Simulation summary

Task: estimate the DFT-r2SCAN result for Ga2AlN3 [No. 119] (remark: without LO-TO splitting).
Answer: highest optical phonon frequency at Γ 755 1/cm